At the DFT (r2SCAN) level, the PdIrGe2 (010) surface (space group #26) (6.2 Å film) shows a calculated energy band gap of 0.00 eV.

At the DFT (PBE) level, orthorhombic Ni2Ge shows an atomic volume of 12.0 Å³ per atom.